Computed values

An O atom (bonded to 4 In; 3.86 Å from the defect) at an O vacancy (charge +2; the missing O was bonded to 4 In; nearest metals In at 2.2 Å, In at 2.4 Å, In at 2.7 Å, In at 2.7 Å and In at 3.3 Å) in In-Ga-O in the amorphous phase (In:Ga at. ratio 3:1) was studied in DFT (r2SCAN) (remark: such values missed their lab check; a learned potential made the glass; includes a lasting rearrangement of the glass), where its C_Q(¹⁷O) equals 2.98 MHz and its asymmetry parameter η of the electric field gradient tensor equals 0.73.

An O atom (bonded to 1 In, 1 Ga and 1 Zn; 3.72 Å from the defect) at an O vacancy with one H 2.2 Å away (charge -1; as H on metal; the missing O was bonded to 1 In, 1 Ga and 2 Zn; the metals nearest to the vacant site are Zn at 1.4 Å, Ga at 1.5 Å, Zn at 2.0 Å, In at 2.4 Å and Zn at 3.4 Å) in amorphous multicomponent oxide with In, Ga and Zn cations in a mole ratio of 4:2:3 was studied in DFT (r2SCAN) (remark: such values missed their lab check; a learned potential made the glass; it may ionize in a larger cell; metals trap two of the electrons, and in HSE06 such forms are almost never as stable as charge +1), where its C_Q(¹⁷O) equals 4.29 MHz and its asymmetry parameter η of the electric field gradient tensor equals 0.72.

Within DFT (r2SCAN), an O atom (bonded to 3 Ga at 1.80 to 1.89 Å) in amorphous In-Ga oxide (In:Ga = 1:5) (defect-free, quenched sample 8) (remark: such values missed their lab check; a learned potential made the glass) is found to have a C_Q(¹⁷O) of 4.65 MHz and an asymmetry parameter η of the electric field gradient tensor of 0.46.

Within HSE06 on r²SCAN geometries, an O atom (bonded to 2 In and 1 Ga at 1.85 to 2.19 Å) in amorphous multicomponent oxide with In, Ga and Zn cations in a mole ratio of 3:2:1 (quenched structure 4, no defects) (remark: such values missed their lab check; a learned potential made the glass) is found to have a C_Q(¹⁷O) of 4.75 MHz.

An O atom (bonded to 2 In and 2 Zn; 2.61 Å from the defect) at an O vacancy holding one H (charge -1; as H on metal; the missing O was bonded to 2 In and 1 Zn; nearest metals Zn at 1.9 Å, In at 2.1 Å, In at 2.2 Å, Zn at 2.6 Å and Zn at 2.9 Å) in In-Zn-O in the amorphous phase (In:Zn at. ratio 1:3) was studied in HSE06 on r²SCAN geometries (remark: such values missed their lab check; a learned potential made the glass; it may ionize in a larger cell; metals trap two of the electrons, and in HSE06 such forms are almost never as stable as charge +1), where its C_Q(¹⁷O) equals -1.87 MHz.

Within DFT (r2SCAN), an O atom (bonded to 3 Ga at 1.88 to 1.92 Å) in non-crystalline Ga2O3 (quenched structure 7, no defects) (remark: such values missed their lab check; a learned potential made the glass) is found to have a C_Q(¹⁷O) of 6.39 MHz and an asymmetry parameter η of the electric field gradient tensor of 0.32.

An O atom (bonded to 3 In and 1 Zn; 3.97 Å from the defect) at interstitial H (charge -1; as a hydroxyl; nearest metals Zn at 2.6 Å, Zn at 2.6 Å, In at 2.6 Å, In at 2.6 Å and Ga at 2.7 Å) in amorphous multicomponent oxide with In, Ga and Zn cations in a mole ratio of 5:1:3 was studied in LAK on r²SCAN geometries (remark: such values missed their lab check; a learned potential made the glass; metals trap two of the electrons, and in HSE06 such forms are almost never as stable as charge +1; includes a lasting rearrangement of the glass), where its C_Q(¹⁷O) equals 2.11 MHz.

Within HSE06 on r²SCAN geometries, an O atom (bonded to 4 Zn; 3.84 Å from the defect) at an O vacancy (charge +2; the missing O was bonded to 4 Zn; nearest metals Zn at 2.3 Å, Zn at 2.4 Å, Zn at 2.6 Å, Zn at 3.3 Å and Zn at 3.4 Å) in Ga-Zn-O in the amorphous phase (Ga:Zn at. ratio 1:5) (remark: such values missed their lab check; a learned potential made the glass) is found to have a C_Q(¹⁷O) of -1.70 MHz.

An O atom (bonded to 3 In and 1 Ga; 3.81 Å from the defect) at an O vacancy (charge +2; the missing O was bonded to 4 In; nearest metals In at 1.8 Å, In at 2.3 Å, In at 2.5 Å, In at 2.8 Å and Ga at 3.5 Å) in amorphous In-Ga oxide (In:Ga = 2:1) was studied in HSE06 on r²SCAN geometries (remark: such values missed their lab check; a learned potential made the glass; includes a lasting rearrangement of the glass; the sign means little, as η is near 1), where its C_Q(¹⁷O) equals -2.53 MHz.

Within HSE06 on r²SCAN geometries, an O atom (bonded to 4 Zn; 3.55 Å from the defect) at an O vacancy (charge 0; the missing O was bonded to 3 In and 1 Zn; nearest metals In at 2.2 Å, In at 2.3 Å, Zn at 2.4 Å, Zn at 3.2 Å and Zn at 3.2 Å) in amorphous multicomponent oxide with In, Ga and Zn cations in a mole ratio of 2:1:3 (remark: such values missed their lab check; a learned potential made the glass; it may ionize in a larger cell; includes a lasting rearrangement of the glass) is found to have a C_Q(¹⁷O) of 1.83 MHz.

An O atom (bonded to 3 In and 1 Zn; 2.90 Å from the defect) at an O vacancy (charge 0; the missing O was bonded to 3 In; nearest metals In at 1.7 Å, In at 2.1 Å, In at 3.4 Å, In at 3.6 Å and In at 3.8 Å) in In-Zn-O in the amorphous phase (In:Zn at. ratio 2:1) was studied in LAK on r²SCAN geometries (remark: such values missed their lab check; a learned potential made the glass; it may ionize in a larger cell), where its C_Q(¹⁷O) equals 2.75 MHz.

An O atom (bonded to 4 Ga at 1.96 to 2.15 Å) in Ga-Zn-O in the amorphous phase (Ga:Zn at. ratio 5:1) (quenched structure 3, no defects) was studied in DFT (r2SCAN) (remark: such values missed their lab check; a learned potential made the glass), where its C_Q(¹⁷O) equals 1.86 MHz and its asymmetry parameter η of the electric field gradient tensor equals 0.65.

Within HSE06 on r²SCAN geometries, an O atom (bonded to 3 In and 1 Zn; 2.46 Å from the defect) at an O vacancy (charge +2; the missing O was bonded to 3 In and 1 Zn; nearest metals In at 2.0 Å, Zn at 2.2 Å, In at 2.2 Å, In at 2.9 Å and Zn at 3.1 Å) in amorphous In-Ga-Zn oxide (In:Ga:Zn = 10:1:1) (remark: such values missed their lab check; a learned potential made the glass; includes a lasting rearrangement of the glass) is found to have a C_Q(¹⁷O) of 3.63 MHz.

An O atom (bonded to 4 Zn at 1.94 to 2.00 Å) (the 2nd highest in coupling of 3 such) in In-Zn-O in the amorphous phase (In:Zn at. ratio 1:5) (quenched structure 3, no defects) was studied in DFT (r2SCAN) (remark: such values missed their lab check; a learned potential made the glass; the sign means little, as η is near 1), where its C_Q(¹⁷O) equals 1.57 MHz and its asymmetry parameter η of the electric field gradient tensor equals 0.91.

An O atom (bonded to 1 In and 2 Ga; 2.67 Å from the defect) at an O vacancy holding two H (charge 0; as two H on metals; the missing O was bonded to 1 In and 2 Zn; nearest metals Zn at 2.0 Å, In at 2.0 Å, Zn at 2.3 Å, In at 3.2 Å and Ga at 3.5 Å) in amorphous multicomponent oxide with In, Ga and Zn cations in a mole ratio of 3:1:2 was studied in DFT (r2SCAN) (remark: such values missed their lab check; a learned potential made the glass), where its C_Q(¹⁷O) equals 5.20 MHz and its asymmetry parameter η of the electric field gradient tensor equals 0.48.

Within HSE06 on r²SCAN geometries, an O atom (bonded to 1 In, 1 Ga and 1 Zn at 1.85 to 2.11 Å) in amorphous multicomponent oxide with In, Ga and Zn cations in a mole ratio of 2:3:1 (quenched structure 7, no defects) (remark: such values missed their lab check; a learned potential made the glass) is found to have a C_Q(¹⁷O) of 4.09 MHz.

Within HSE06 on r²SCAN geometries, an O atom (bonded to 1 In, 1 Ga and 1 Zn at 1.84 to 2.03 Å) in amorphous In-Ga-Zn oxide (In:Ga:Zn = 4:1:1) (defect-free, quenched sample 6) (remark: such values missed their lab check; a learned potential made the glass) is found to have a C_Q(¹⁷O) of 4.44 MHz.

An O atom (bonded to 2 In and 2 Zn; 3.38 Å from the defect) at an O vacancy holding one H (charge -1; as H on metal; the missing O was bonded to 1 In, 1 Ga and 2 Zn; nearest metals Ga at 1.7 Å, Zn at 1.9 Å, In at 2.1 Å, Zn at 2.2 Å and Zn at 3.4 Å) in a-InGaZnO4 (cooling rate 270 K/ps) was studied in DFT (r2SCAN) (remark: such values missed their lab check; a learned potential made the glass; metals trap two of the electrons, and in HSE06 such forms are almost never as stable as charge +1), where its C_Q(¹⁷O) equals 2.10 MHz and its asymmetry parameter η of the electric field gradient tensor equals 0.47.

Within HSE06 on r²SCAN geometries, an O atom (bonded to 4 In at 2.16 to 2.27 Å) in In-Ga-O in the amorphous phase (In:Ga at. ratio 1:1) (quenched structure 8, no defects) (remark: such values missed their lab check; a learned potential made the glass) is found to have a C_Q(¹⁷O) of 2.81 MHz.

Within HSE06 on r²SCAN geometries, an O atom (bonded to 4 In at 2.08 to 2.50 Å) in amorphous In-Zn oxide (In:Zn = 5:1) (defect-free, quenched sample 6) (remark: such values missed their lab check; a learned potential made the glass) is found to have a C_Q(¹⁷O) of 3.71 MHz.

Within HSE06 on r²SCAN geometries, an O atom (bonded to 1 In, 1 Ga and 2 Zn at 1.91 to 2.39 Å) in amorphous multicomponent oxide with In, Ga and Zn cations in a mole ratio of 1:2:1 (quenched structure 5, no defects) (remark: such values missed their lab check; a learned potential made the glass) is found to have a C_Q(¹⁷O) of 4.82 MHz.

Within HSE06 on r²SCAN geometries, an O atom (neighbours Ga at 1.84 Å (which has 4 O), Zn at 1.96 Å (3 O), Zn at 2.09 Å (5 O), Zn at 2.23 Å (4 O); 2.83 Å from the defect) at an O vacancy holding one H (charge +1; as H on metal; the missing O was bonded to 1 Ga and 3 Zn; nearest metals Ga at 1.8 Å, Zn at 2.0 Å, Zn at 2.3 Å, Zn at 2.8 Å and Ga at 3.4 Å) in amorphous In-Ga-Zn oxide (In:Ga:Zn = 1:3:6) (remark: such values missed their lab check; a learned potential made the glass) is found to have a C_Q(¹⁷O) of -3.82 MHz and an asymmetry parameter η of the electric field gradient tensor of 0.56.

An O atom (bonded to 2 Ga and 1 Zn; 2.82 Å from the defect) at interstitial H (charge -1; as H on metal; nearest metals Ga at 1.6 Å, Zn at 1.8 Å, Ga at 3.0 Å, Ga at 3.1 Å and Ga at 3.2 Å) in Ga-Zn-O in the amorphous phase (Ga:Zn at. ratio 2:1) was studied in LAK on r²SCAN geometries (remark: such values missed their lab check; a learned potential made the glass; usually not the lowest form at this charge; includes a lasting rearrangement of the glass), where its C_Q(¹⁷O) equals 5.17 MHz.

Within HSE06 on r²SCAN geometries, an O atom (bonded to 3 Ga; 2.82 Å from the defect) at an O vacancy holding one H (charge -1; as H on metal; the missing O was bonded to 3 Ga; nearest metals Ga at 2.0 Å, Ga at 2.0 Å, Ga at 2.6 Å, In at 3.2 Å and Ga at 3.3 Å) in In-Ga-O in the amorphous phase (In:Ga at. ratio 1:2) (remark: such values missed their lab check; a learned potential made the glass; metals trap two of the electrons, and in HSE06 such forms are almost never as stable as charge +1) is found to have a C_Q(¹⁷O) of 4.50 MHz.

Within DFT (r2SCAN), an O atom (bonded to 1 Ga and 3 Zn; 3.36 Å from the defect) at an O vacancy with one H 4.0 Å away (charge -1; as H on metal; the missing O was bonded to 1 Ga and 2 Zn; the metals nearest to the vacant site are Zn at 1.4 Å, Zn at 1.7 Å, Ga at 2.1 Å, Ga at 3.1 Å and Zn at 3.2 Å) in amorphous Ga-Zn oxide (Ga:Zn = 1:2) (remark: such values missed their lab check; a learned potential made the glass; metals trap two of the electrons, and in HSE06 such forms are almost never as stable as charge +1) is found to have a C_Q(¹⁷O) of -1.52 MHz and an asymmetry parameter η of the electric field gradient tensor of 0.65.

Within DFT (r2SCAN), an O atom (bonded to 3 In and 1 Zn; 3.08 Å from the defect) at an O vacancy with one H 3.3 Å away (charge -1; as H on metal; the missing O was bonded to 2 In and 2 Zn; the metals nearest to the vacant site are In at 1.6 Å, Zn at 1.8 Å, Zn at 2.0 Å, Zn at 2.3 Å and Zn at 3.6 Å) in amorphous multicomponent oxide with In, Ga and Zn cations in a mole ratio of 5:1:6 (remark: such values missed their lab check; a learned potential made the glass; it may ionize in a larger cell; metals trap two of the electrons, and in HSE06 such forms are almost never as stable as charge +1) is found to have a C_Q(¹⁷O) of 1.84 MHz and an asymmetry parameter η of the electric field gradient tensor of 0.56.

Within DFT (r2SCAN), an O atom (bonded to 4 In; 3.47 Å from the defect) at two interstitial H from a split H2 (charge 0; as one H on metal and a hydroxyl; the metals nearest to either H are In at 1.7 Å, In at 2.7 Å, In at 2.8 Å, In at 2.9 Å and In at 3.2 Å) in non-crystalline In2O3 (remark: such values missed their lab check; a learned potential made the glass; includes a lasting rearrangement of the glass) is found to have a C_Q(¹⁷O) of -1.90 MHz and an asymmetry parameter η of the electric field gradient tensor of 0.77.

An O atom (bonded to 1 In and 3 Zn; 2.91 Å from the defect) at an O vacancy holding one H (charge +1; as H on metal; the missing O was bonded to 3 In and 2 Zn; nearest metals Zn at 1.9 Å, In at 2.1 Å, In at 2.5 Å, In at 2.7 Å and Zn at 2.7 Å) in In-Zn-O in the amorphous phase (In:Zn at. ratio 1:2) was studied in LAK on r²SCAN geometries (remark: such values missed their lab check; a learned potential made the glass), where its C_Q(¹⁷O) equals -1.36 MHz.

Within HSE06 on r²SCAN geometries, an O atom (bonded to 2 In and 1 Ga at 1.86 to 2.18 Å) (the lower in coupling of 2 such) in amorphous multicomponent oxide with In, Ga and Zn cations in a mole ratio of 3:1:1 (quenched structure 5, no defects) (remark: such values missed their lab check; a learned potential made the glass) is found to have a C_Q(¹⁷O) of 5.15 MHz.

Within DFT (r2SCAN), an O atom (bonded to 1 In and 3 Zn; 2.77 Å from the defect) at an O vacancy (charge 0; the missing O was bonded to 1 In and 2 Zn; nearest metals In at 1.2 Å, Zn at 1.8 Å, Zn at 1.8 Å, In at 3.4 Å and Zn at 3.5 Å) in In-Zn-O in the amorphous phase (In:Zn at. ratio 1:1) (remark: such values missed their lab check; a learned potential made the glass) is found to have a C_Q(¹⁷O) of 1.37 MHz and an asymmetry parameter η of the electric field gradient tensor of 0.54.

An O atom (bonded to 3 Ga; 3.98 Å from the defect) at an O vacancy (charge +2; the missing O was bonded to 2 Ga and 1 Zn; nearest metals Ga at 2.1 Å, Ga at 2.4 Å, Ga at 2.8 Å, Ga at 3.0 Å and Zn at 3.2 Å) in amorphous multicomponent oxide with In, Ga and Zn cations in a mole ratio of 1:4:1 was studied in LAK on r²SCAN geometries (remark: such values missed their lab check; a learned potential made the glass), where its C_Q(¹⁷O) equals 5.08 MHz.

Within DFT (r2SCAN), an O atom (bonded to 2 In and 1 Zn; 3.69 Å from the defect) at an O vacancy with one H 4.3 Å away (charge -1; as H on metal; the missing O was bonded to 2 In and 2 Zn; the metals nearest to the vacant site are In at 1.7 Å, Zn at 1.9 Å, Zn at 2.0 Å, Zn at 2.6 Å and Zn at 3.3 Å) in amorphous multicomponent oxide with In, Ga and Zn cations in a mole ratio of 1:1:2 (remark: such values missed their lab check; a learned potential made the glass; it may ionize in a larger cell; metals trap two of the electrons, and in HSE06 such forms are almost never as stable as charge +1; includes a lasting rearrangement of the glass; the sign means little, as η is near 1) is found to have a C_Q(¹⁷O) of 2.89 MHz and an asymmetry parameter η of the electric field gradient tensor of 0.94.